First-principles data

According to DFT-PBE, In2PAs [P-4m2] has a calculated energy band gap of 0.18 eV.

According to DFT-PBE, Mg2GeSiO6 [R3] has a calculated energy band gap of 4.63 eV.

According to DFT (r2SCAN), AgFeC2O6 [R-3] (remark: not the ground state) has a calculated energy band gap of 0.92 eV.

At the DFT-PBEsol level, InScZnO4 [R3m] (+3% uniaxial strain along [1-100]) shows a calculated energy band gap of 1.69 eV.

According to hybrid DFT (HSE06), Zn3CdS3Se [Amm2] has a calculated energy band gap of 2.09 eV.

At the DFT-PBEsol level, a nanosheet of GaSbSe2Te (remark: doubtful: the gap is so narrow that the bands may be crossed or inverted) shows a calculated energy band gap of 0.07 eV.

At the DFT-PBEsol level, Fe3Sn [P6_3/mmc] (spin polarization neglected) shows a calculated energy band gap of 0.00 eV.

At the vdW-DF-cx level, ZrPtSe4 [P-3m1] (under biaxial strain of +1.6% in the (0001) plane) shows a calculated energy band gap of 0.00 eV.

According to HSE06@PBE, wurtzite ZnS (-2.4% uniaxial deformation along [11-20]) has a calculated energy band gap of 3.38 eV. Measurements on unstrained ZnS (2H, P63mc) find a band gap of 3.91 eV (2 K, gap at Gamma).

According to PBE0@PBE, SnSiO4 [Cmmm] (+0.8% uniaxial deformation along [100]) has a calculated energy band gap of 4.68 eV.

At the HSE06@PBE level, beta-ZnP2O6 (+1% uniaxial deformation along [100]) shows a calculated energy band gap of 6.86 eV.

According to PW91, SnSiGe2 [Pm] (+1.5% biaxial strain in the (100) plane, other dimensions held) has a calculated energy band gap of 0.00 eV.

At the GW (G₀W₀@PBE) level, CsSrCl3 [Cm] (+1.5% uniaxial deformation along [100]) shows a calculated energy band gap of 7.60 eV.

At the PW91 level, orthorhombic ZnGeN2 [Pna2_1] shows a calculated energy band gap of 1.80 eV. Experimentally, it has a band gap of 3.2 eV.

According to DFT-PBE, Ga2InN3 [Immm] has a calculated energy band gap of 0.37 eV.

According to HSE06@PBE, BAl3As4 [Amm2] (under biaxial strain of +1.5% in the (100) plane) has a calculated energy band gap of 1.02 eV.